With SevenNet-0 (machine-learned potential), we obtain for LiCuCl2 (space group R-3m) (remark: doubtful: the cell is unstable against strain in DFT) a C11 of 64.63 GPa, a C12 of 46.83 GPa, a C13 of 26.11 GPa, a C33 of 77.70 GPa and a C44 of -16.18 GPa.